* monoclinic HfO2, vacant O site (VO), charge -1, spin 1/2, on the O site with 4 Hf at a mean 2.20 Å, about C1 symmetry, nucleus: Hf with 6 O at 2.02 to 2.29 Å, 3.27 Å from the atom with the most spin: DD-PBE0 on HSE06 geometries Voronoi spin population of the atom 0.104 electrons
* SiI3N(C(CH3)(NCH(CH3)2))(CH(CH3)2)* → iPr-amd* + SiI3* on the Ni/Si-terminated NiSi(111) surface, iPr-amd: N,N'-diisopropylacetamidinate: harmonic transition-state theory on optB88-vdW//rev-vdW-DF2 (remark: the same calculation in rev-vdW-DF2 missed its lab check on barriers; a lower, chelated state may have been missed; only an estimate, as no saddle converged) log₁₀ of the forward rate constant kf (s⁻¹) at 200 °C 13.0, log₁₀ of the forward rate constant kf (s⁻¹) at 300 °C 13.1, log₁₀ of the forward rate constant kf (s⁻¹) at 400 °C 13.1
* *SiBr3CH3 → *SiBr3 + *CH3 on the Si-terminated (111) facet of C54-TiSi2: rev-vdW-DF2 length of the breaking C-Si bond in the transition state 2.64 Å, magnitude of the TS imaginary frequency with the slab atoms held fixed 214 cm-1, net Bader charge on the adsorbate in the activated complex -0.49 e, ΔE_ZPE‡ for the forward reaction -0.07 eV
* 4H-SiC (P63mc), Al on C's site, in its lowest form at each charge: DD-r2SCAN (remark: the same atoms are lower as another defect; its two charges lie on unlike sites or axes; not checked against measurements) acceptor ionization energy (0/-) 2.04 eV, rate of change with pressure of ET − EV for the (0/-1) level 10 meV/GPa, linear pressure coefficient of E_CBM − ε(0/-1) -7 meV/GPa [experimental value: SiC (4H, P63mc): defect level above the valence band 198 meV (for Al, 298 K, acceptor, hexagonal site)]
* H/Si(001)-(2×1) surface, reaction GaCH3(g) + H* → GaH(CH3)* (insertion in a surface bond) at a surface Si atom, 2.36 nm² cell: r2SCAN+rVV10 (remark: not checked against measurements) activation energy from the adsorbed state 0.74 eV, TS energy relative to isolated reactants 0.06 eV, activation barrier for the reverse reaction 1.38 eV
* dissociation of CH2(SiH3)2⁺ into CH2SiH3 and SiH3⁺ in the gas phase, parent molecule: 1,3-disilapropane: ωB97M-V//ωB97X-D3(BJ) (remark: not checked against measurements) energy change on dissociation at 0 K 1.82 eV
* aqueous cleavage of the Sb-O bond of Sb(OH)2-OSb(OH)2 (a cluster model of the native oxide of a III-V compound of Sb) by acid hydrolysis with H3O⁺, 3 further explicit waters, etchant at 1 mol/L, associative path: ωB97M-V/SMD//B3LYP-D4 (remark: this method missed its lab check; the change with temperature is unreliable; probably too high, as the hydronium must stay beside the bond) effective activation Gibbs energy at 80 °C (maximum rise above the lowest preceding minimum, reactants included) 38.1 kJ mol⁻¹, lg(k/s⁻¹) per bond from Eyring theory at 80 °C and c(etchant) = 1 mol/L 7.2, effective activation Gibbs energy at 160 °C (maximum rise above the lowest preceding minimum, reactants included) 55.4 kJ mol⁻¹, lg(k/s⁻¹) per bond from Eyring theory at 160 °C and c(etchant) = 1 mol/L 6.3
* zinc blende Al0.75Sc0.25N with O on 6.25% of the anion sites and compensating vacancies on 2.08% of the cation sites, stress-free, one quasi-random Al35Sc12N45O3 cell: DFT (LDA) (remark: not checked against measurements) unit-cell parameter a 4.456 Å
* pristine surface of amorphous InGaZnO4, C atom (in C5H5Mg; bonded to H, 2 C and Mg; one of 3 alike) of reacted MgCp2 (split into C5H5Mg (on O and Zn) and C5H5 (on In)), coverage 0.86 per nm²: r2SCAN ΔSCF on r2SCAN+rVV10 geometries (remark: not checked against measurements; one small patch, and a learned potential made the glass; other products may be lower) ΔEB(C 1s) relative to C bound to H, 2 C and Mg in the free Mg(C5H5)2 molecule 0.13 eV, initial-state part of the C 1s shift (relative to C bonded to H, 2 C and Mg in gaseous MgCp2) 1.25 eV, final-state (screening) part of the C 1s shift (relative to C bonded to H, 2 C and Mg in gaseous MgCp2) -1.12 eV
* a-HfO2 on a-InGaZnO4, Hf atom (bonded to 6 O at 1.98 to 2.43 Å and 1 F at 2.29 Å; bonded to the added F; 2.2 Å into the amorphous HfO2 from the interface) at an O vacancy with added 2 F (charge 0; 0.8 Å into the amorphous HfO2 from the interface) in a stack: PBEsol ΔSCF on HSE06 geometries (remark: atoms' shifts narrowly missed their lab check; one small model of the interface; includes a wider rearrangement of the stack; atoms move off their sites; the frozen core made Hf's shifts 21% too large in test molecules) Hf 4f core-level shift relative to the same atom in the defect-free structure -0.13 eV, initial-state part of the defect-induced Hf 4f BE shift (same atom, with vs. without the defect) -0.20 eV, final-state contribution to the Hf 4f core-level shift relative to the same atom without the defect 0.07 eV
* Ni(111) (clean surface), surface Ni atom (bonded to 9 Ni; level with the surface's top heavy atom; one of 16 alike): r2SCAN ΔSCF on r2SCAN+rVV10 geometries (remark: about the mean of a spin-split line) Ni 2p3/2 binding energy shift relative to the substrate peak -0.31 eV, Ni 2p3/2 CLS in the initial-state approximation, relative to the substrate peak -0.25 eV, final-state contribution to the Ni 2p3/2 core-level shift relative to the substrate peak -0.06 eV
* wurtzite AlN, N-site Si (SiN), net spin 1 μB at charge +4 and 2 μB at charge +3: DFT-HSE06 (remark: it has rearranged away from the named sites; one charge is never the lowest (negative U); an unsure charge correction) ΔQ (+4/+3) 4.66 amu^½ Å, peak atomic displacement for the +4/+3 charge-state pair 0.71 Å
* an O vacancy near the interface of amorphous HfO2 on monolayer WSe2, 4.2 Å into the amorphous HfO2 from interface 2, at a site bonded to 3 Hf: r2SCAN+rVV10 (remark: one site in one model; a metastable level in HSE06; not converged with the cell's size; the same calculation in HSE06 missed its lab check) (+1/0) charge transition level above the VBM of monolayer WSe2 1.19 eV
* V_C near the interface of SiO2 on the polar faces of 4H-SiC, 3.1 Å into the 4H-SiC from interface 2, the C face, (000-1), of 4H-SiC against SiO2, at a site bonded to 4 Si: DFT-HSE06 (remark: one site in one model; shallow levels aren't counted; the carrier is trapped on other atoms nearby) most stable defect charge state at the valence-band edge of 4H-SiC 2 e, q(EF = EC), 4H-SiC -2 e
* SiF* + H* → HF* + Si* on Ru(0001): rev-vdW-DF2 (remark: not checked against measurements) energy change of the surface reaction, each species adsorbed on its own 2.05 eV
* gas-phase reaction [InCl2(SMe)]2 → 2 InCl2(SMe): PBE0-D3(BJ) (remark: not checked against measurements) enthalpy change of dissociation at 298 K 176.0 kJ mol⁻¹, reaction entropy at 298 K and 1 bar 207 J/(mol K)